Computed values

At the r2SCAN+rVV10 level, Li2HgSiSe4 (I-42m) shows a volume of 24 Å³ per atom.